## amorphous In-Zn mixed oxide with a molar In-to-Zn ratio of 1:3, O atom (bonded to 2 In and 2 Zn; 2.66 Å from the defect) at an O vacancy with one H 3.4 Å away (charge -1; as H on metal; the missing O was bonded to 4 Zn; the metals nearest to the vacant site are In at 1.8 Å, Zn at 1.9 Å, Zn at 1.9 Å, Zn at 2.7 Å and Zn at 3.1 Å)
r²SCAN results
remark: such values missed their lab check; a learned potential made the glass; it may ionize in a larger cell; metals trap two of the electrons, and in HSE06 such forms are almost never as stable as charge +1; the sign means little, as η is near 1
¹⁷O quadrupolar coupling constant C_Q: 2.18 MHz
electric field gradient asymmetry parameter: 0.98